Compound  Case  Method  Remark  Δn$_s$ in the atomic sphere relative to the same atom without the defect
In-Ga-Zn oxide (amorphous, 1:3:6 metal atomic ratio)  Zn atom (with a share of the trapped electrons; neighbours O at 1.99, 2.13 and 2.15 Å; H at 2.20 Å; nearest metal Zn at 2.53 Å; 1.63 Å from the defect) at an O vacancy holding one H (charge -1; as H on metal; the missing O was bonded to 1 In, 1 Ga and 2 Zn; nearest metals Zn at 1.6 Å, Zn at 1.8 Å, Ga at 2.2 Å, In at 2.3 Å and Zn at 2.6 Å)  r2SCAN  a learned potential made the glass; it may ionize in a larger cell; metals trap two of the electrons, and in HSE06 such forms are almost never as stable as charge +1  0.07
In$_2$O$_3$ (amorphous)  In atom (with a share of the trapped electrons; neighbours O at 2.15, 2.24, 2.24 and 2.34 Å; nearest metal In at 3.10 Å; 3.28 Å from the defect) at interstitial H (charge -1; as a hydroxyl; nearest metals In at 2.5 Å, In at 2.6 Å, In at 2.6 Å, In at 2.7 Å and In at 3.0 Å)  r2SCAN  a learned potential made the glass; it may ionize in a larger cell; metals trap two of the electrons, and in HSE06 such forms are almost never as stable as charge +1; includes a lasting rearrangement of the glass  0.16